First-principles data

formula, space group, system, functional, energy of formation [eV/atom]
Sc3Zr2C2N2, R-3m, spin-paired calculation, r2SCAN, -1.33